Calculated properties

| crystal | system | functional | remark | result |
|---|---|---|---|---|
| adlayer of C₂H₅ on Al/Cu-terminated θ-CuAl₂(101) | periodic surface cell of 1.41 square nanometres | optB88-vdW//rev-vdW-DF2 | not checked against measurements | adsorbate formation energy averaged over the layer, 7.1 nm⁻², with chemical potentials set by CH₄(g) and H₂(g) 1.21 eV |
| Al-terminated Ni₂Al₃(101̄1) with an adlayer of N(CH₃)₂ | periodic surface cell of 1.21 square nanometres | r2SCAN+rVV10//rev-vdW-DF2 | not checked against measurements | adlayer formation energy per adsorbate at 5.8 nm⁻², from CH₄(g), NH₃(g) and H₂(g) 1.36 eV |
| surface-bound HCOO on the (100) facet of rhodium | periodic surface cell of 1.16 square nanometres | r2SCAN+rVV10//rev-vdW-DF2 | - | adlayer formation energy per adsorbate at 0.9 nm⁻², from H₂O(g), CH₄(g) and H₂(g) 1.09 eV; adlayer formation energy per adsorbate at 2.6 nm⁻², from H₂O(g), CH₄(g) and H₂(g) 1.06 eV; adlayer formation energy per adsorbate at 4.3 nm⁻², from H₂O(g), CH₄(g) and H₂(g) 1.04 eV; adlayer formation energy per adsorbate at 5.2 nm⁻², from H₂O(g), CH₄(g) and H₂(g) 1.03 eV; adlayer formation energy per adsorbate at 6.9 nm⁻², from H₂O(g), CH₄(g) and H₂(g) 1.06 eV; adlayer formation energy per adsorbate at 7.7 nm⁻², from H₂O(g), CH₄(g) and H₂(g) 1.37 eV |
| cyclopentadienyl on the Ir(100) surface | periodic surface cell of 1.86 square nanometres | rev-vdW-DF2 | not checked against measurements; a forced packing, past saturation | adsorbate formation energy averaged over the layer, 3.8 nm⁻², with chemical potentials set by CH₄(g) and H₂(g) 4.00 eV; adsorbate formation energy averaged over the layer, 4.3 nm⁻², with chemical potentials set by CH₄(g) and H₂(g) 4.51 eV; adsorbate formation energy averaged over the layer, 4.8 nm⁻², with chemical potentials set by CH₄(g) and H₂(g) 4.96 eV |